DFT results

Q: What does rev-vdW-DF2 give for Mo(PhEt)2 adsorbed on Mo(110) (PhEt: ethylbenzene)?
A: The d(C_ads–Mo_surf), shortest is 2.24 Å, the longest intra-adsorbate C-C bond length is 1.53 Å and the longest intra-adsorbate Mo-C bond length is 2.48 Å.